{"formula": "CdTe", "sg": "F-43m", "case": "Ag on an interstitial site at the Cd core of the interstitial-type Frank partial dislocation, partial with b = 1/3⟨111⟩ bounding a (111) stacking fault, ξ ∥ ⟨110⟩, lowest-energy core of those found, 1 defect per 18.5 Å of line length", "xc": "DFT (r2SCAN)", "distance between silver and its closest atom in the bulk, charge +1 [Å]": 2.89, "Löwdin partial charge of Ag in the bulk for the +1 charge state [e]": 0.49}